{"formula": "ZnGaInO4", "sg": "P2/m", "case": "Mg-for-Zn substitution neighboring a W-for-In substitution, Ga and Zn ordered in rows, charge +2, spin 1/2, on the In site with 6 O at a mean 2.19 Å, about C1 symmetry, nucleus: Zn with 4 O at 1.96 to 2.06 Å, 3.57 Å from the atom with the most spin", "xc": "DD-PBE0 on HSE06 geometries", "remark": "sensitive to the k-mesh", "quadrupole coupling eQVzz/h of ⁶⁷Zn [MHz]": 10.0, "net spin on the atom (in its Voronoi cell) [electrons]": 0.002}
{"formula": "ZnO", "case": "Mo-for-Zn substitution, charge +3, spin 1/2, about Cs symmetry, nucleus: Zn with 4 O at 1.90 to 2.20 Å, 3.12 Å from the atom with the most spin, mean of 2 alike", "xc": "DD-PBE0 on HSE06 geometries", "quadrupole coupling eQVzz/h of ⁶⁷Zn [MHz]": 40.8, "net spin on the atom (in its Voronoi cell) [electrons]": 0.006}
{"formula": "cassiterite (SnO2)", "case": "Ta-for-Sn substitution neighboring a Zn-for-Sn substitution, charge 0, spin 1/2, about Cs symmetry, nucleus: Zn with 5 O at 2.01 to 2.27 Å, part of the defect, 2.27 Å from the atom with the most spin", "xc": "r²SCAN on HSE06 geometries", "quadrupole coupling eQVzz/h of ⁶⁷Zn [MHz]": 17.8, "net spin on the atom (in its Voronoi cell) [electrons]": -0.004}
{"formula": "GaN", "case": "Be-for-Ga substitution neighboring a Zn-for-Ga substitution, charge -1, spin 1/2, about C1 symmetry, nucleus: Zn with 4 N at 1.97 to 2.30 Å, part of the defect, 2.3 Å from the atom with the most spin", "xc": "DD-PBE0 on HSE06 geometries", "quadrupole coupling eQVzz/h of ⁶⁷Zn [MHz]": 50.4, "net spin on the atom (in its Voronoi cell) [electrons]": 0.041}
{"formula": "GaP", "case": "O-for-P substitution neighboring a Zn-for-Ga substitution, charge -1, spin 1/2, about Cs symmetry, nucleus: Zn with 1 O at 2.12 Å and 3 P at 2.38 to 2.40 Å, part of the defect, 3.61 Å from the atom with the most spin", "xc": "PBEsol on HSE06 geometries", "remark": "this charge is never the stable one", "quadrupole coupling eQVzz/h of ⁶⁷Zn [MHz]": 9.46, "net spin on the atom (in its Voronoi cell) [electrons]": 0.024}
{"formula": "monoclinic Ga2O3", "case": "Hf-for-Ga substitution neighboring a Zn-for-Ga substitution, charge +1, spin 1/2, on the Ga site with 4 O at a mean 1.84 Å and the Ga site with 6 O at a mean 2.00 Å, about C1 symmetry, nucleus: Zn with 4 O at 1.90 to 1.98 Å, part of the defect, 1.98 Å from the atom with the most spin", "xc": "DD-PBE0 on HSE06 geometries", "quadrupole coupling eQVzz/h of ⁶⁷Zn [MHz]": 21.5, "net spin on the atom (in its Voronoi cell) [electrons]": 0.003}